Formula; Space group; System; Theory; Remark; Defect formation energy [eV]
AgAl6CuNi2; P3m1; point defect Al_Ni^{×} (site 1 of 2), 40-atom cell, from the pure elements; LDA; doubtful: it includes the strain energy of another functional's geometry; 2.5
Al2As3Ga4P3; Pm; point defect Al_Ga^{×} (next to 2 As and 2 P), 24-atom cell, from the pure elements; LDA; doubtful: it includes the strain energy of another functional's geometry; -0.4
NScSnTi; P6_3mc; point defect Va_Ti^{×}, 32-atom cell, from the pure elements; PET-OMat-S (machine-learned potential); -; 2.6
ZnTiN2; I-42d; neutral Ti-on-Zn antisite, 40-atom cell, from the pure elements; r²SCAN+rVV10; -; -1.4
HgTe6Zn5; P-4m2; point defect Va_Zn^{×} (site 2 of 3), 24-atom cell, from the pure elements; r²SCAN+D3(BJ)-ATM; -; 2.7
La2ScZrAs4; P2/m; neutral Zr vacancy, 32-atom cell, from the pure elements; PET-MAD-S 1.6 (machine-learned potential); -; 4.3
HfNiP; Pnma; neutral P vacancy, 24-atom cell, from the pure elements; PBEsol; -; 3.6
C2PtTi3; P6_3/mmc; point defect Va_Pt^{×}, 48-atom cell, from the pure elements; r²SCAN; -; 2.4
GaHf3N2; P6_3/mmc; point defect C_i^{×}, 48-atom cell, from the pure elements; r²SCAN; -; 2.1
CaIPSr; R3m; point defect Va_Sr^{×}, 28-atom cell, from the pure elements; r²SCAN; -; 5.0
IrNZr3; Cmcm; point defect B_i^{×}, 30-atom cell, from the pure elements; PBEsol; -; 0.2
Al3Co; P-1; point defect Co_Al^{×} (site 1 of 7), 32-atom cell, Co-rich; HSE06; doubtful: it includes the strain energy of another functional's geometry; -0.2
CrF6Mg; P312; point defect Cr_i^{×}, 24-atom cell, from the pure elements; PBEsol; -; -3.4
Ti2W3N5; P-6m2; neutral N vacancy (site 3 of 3), 40-atom cell, from the pure elements; r²SCAN; -; 1.2
AgCa2Zn5; P2_1/m; point defect Va_Zn^{×} (8-fold site), 32-atom cell, from the pure elements; r²SCAN; -; 1.1
Pd6Sb2Sn; P-62m; point defect Sb_Pd^{×} (12-fold site), 27-atom cell, from the pure elements; PBEsol; doubtful; 2.6
AgCaInY; F-43m; point defect Y_Ca^{×}, 32-atom cell, from the pure elements; HSE06; doubtful: it includes the strain energy of another functional's geometry; -0.4
Al6Ni5Pt; Pmmm; point defect Pt_Al^{×} (next to 6 Al, 6 Ni and 2 Pt), 24-atom cell, from the pure elements; r²SCAN; -; 0.8
Mo3NbTa4; Pmmm; point defect Nb_Ta^{×} (next to 6 Mo, 2 Nb and 6 Ta), 32-atom cell, from the pure elements; rev-vdW-DF2; doubtful: it includes the strain energy of another functional's geometry; 0.1
CsMg2Cd2As3; P4mm; neutral As vacancy (next to 4 Mg), 32-atom cell, from the pure elements; PBEsol; -; 2.9
GaInLi2Te4; I-4; point defect Li_In^{×}, 40-atom cell, from the pure elements; PBEsol; doubtful; 1.2
Pd7Ru; Fm-3m; point defect Va_Ru^{×}, 32-atom cell, Ru-rich; PBEsol; doubtful; 0.6
Y4FeGa12; Im-3m; neutral Ga vacancy (5-fold site), 34-atom cell, from the pure elements; PBEsol; doubtful; 1.9
Al3Sc12Zr; P4/mmm; point defect Va_Sc^{×} (site 3 of 5), 32-atom cell, from the pure elements; r²SCAN; -; 1.6